Simulation summary

PBEsol gives Nb4HfSc [P-3m1] a density of 8.79 g/cm³, an energy above competing phases of 81 meV/atom and a states at Fermi level of 1.21 per eV per atom.
r²SCAN, intrinsic part, bands filled at 300 K predicts that Ta4O [I4/mmm] has a spin Hall conductivity in r2SCAN of -613 ħ/e S/cm and a spin Hall conductivity in r2SCAN with the spin along its own flow of 68 ħ/e S/cm.